Formula	Symmetry	Method	Result
half-Heusler ScNiSb	-	r²SCAN	work of adhesion to Ag(001) by r2SCAN 1.51 J/m²
BaTe2O6	#63	r²SCAN	work of adhesion to Ag(001) by r2SCAN 0.08 J/m²; energy of the interface with Ag(001) by r2SCAN 1.62 J/m²; wetting ratio with Ag(001) by r2SCAN 0.04
zircon-type ScAsO4	I41/amd	r²SCAN	work of adhesion to Ag(001) by r2SCAN 0.26 J/m²; energy of the interface with Ag(001) by r2SCAN 1.43 J/m²; wetting ratio with Ag(001) by r2SCAN 0.13
wurtzite-derived Mg2PN3	-	r²SCAN	work of adhesion to Ag(001) by r2SCAN 0.67 J/m²